Formula & Symmetry & System & Theory & Result & measured \\
\hline
FeNiGe & P63/mmc & +2.4% biaxial strain in the (11-20) plane & LDA (VWN) & density of states within about 0.2 eV of the Fermi energy 1.078 states/eV per atom; DOS spin polarization near E$_{F}$ -53.22 %; maximum site-projected spin moment 2.249 μ_B & - \\
HfNiGe2 & Pmc21 & +0.5% biaxial strain in the (001) plane & DFT-PBE & longest center-to-vertex distance in the Ni coordination polyhedron 2.555 angstrom; ε$_{zz}$ (z normal to the (001) plane) -0.504 % & - \\
thortveitite-type zinc pyrovanadate & - & -3.6% strain along the [100] axis, no transverse cell relaxation & rSCAN & calculated VBM–CBM gap 2.12 eV & - \\
spinel CdY2Se4 & Fd-3m & - & DFT-r2SCAN & lattice parameter a 11.73 angstrom; crystal density 4.983 g cm⁻³; average distance from each atom to its closest neighbor 2.726 angstrom; minimum first-shell coordination distance d$_{min}$ of Se 2.673 angstrom; longest center-to-vertex distance in the Se coordination polyhedron 2.859 angstrom & a = 11.65 Å (spinel) \\